r2SCAN meta-GGA predicts that Cd4STe3 (I-42m) has a volumetric mass density of 5.519 g/cm³, an average nearest-neighbour interatomic distance of 2.672 Å, an a-axis lattice constant of 6.391 Å, a unit cell dimension c of 12.74 Å and a mean separation ⟨d⟩ between cadmium and its 4 closest neighbors of 2.768 Å. r2SCAN meta-GGA predicts that VMoSiGe3 (Cm) has a volumetric mass density of 7.602 g/cm³, an average nearest-neighbour interatomic distance of 2.617 Å, an a-axis lattice constant of 8.725 Å, a lattice parameter b of 3.259 Å, a unit cell dimension c of 6.508 Å and a β (conventional cell) of 112.0 °. r2SCAN meta-GGA predicts that TaVMo2 (C2/m) has a volumetric mass density of 11.28 g/cm³, an average nearest-neighbour interatomic distance of 2.695 Å, an a-axis lattice constant of 5.447 Å, a lattice parameter b of 8.750 Å, a unit cell dimension c of 2.795 Å and a β (conventional cell) of 110.5 °. DFT (PBEsol) predicts that Hf2TaC3 (P-3m1) has a volumetric mass density of 13.52 g/cm³, an average nearest-neighbour interatomic distance of 2.260 Å, an a-axis lattice constant of 3.212 Å, a unit cell dimension c of 7.887 Å and an average distance from the Hf site to its 6 nearest neighbors of 2.292 Å.